Computed values

a free-standing (100) film of 6 cation layers cut from polar orthorhombic (Pca21) Hf0.5Zr0.5O2 (polar axis c, Hf and Zr in alternate planes, at +3% biaxial strain, bare) was studied in r2SCAN+rVV10 (remark: not checked against measurements; it may have no barrier to the lower form; only metastable), where its polar displacement in the film's middle as a share of the bulk's (along the bulk's direction) equals 74 % and its polar displacement of the cations relative to the anions in the film's middle (in-plane magnitude) equals 0.204 Å.